Computed values

| Compound | Symmetry | Method | Mass density [g/cm^3] | Energy relative to the most stable decomposition products [meV per atom] | Cohesive energy [eV/atom] | DOS at EF [per eV per atom] |
|---|---|---|---|---|---|---|
| NaTl | Cmcm | DFT (r2SCAN) | 6.42 | 48 | 1.70 | 0.47 |
| EuCo2Si2 | I4/mmm | DFT (r2SCAN) | 7.09 | -75 | 4.77 | 0.68 |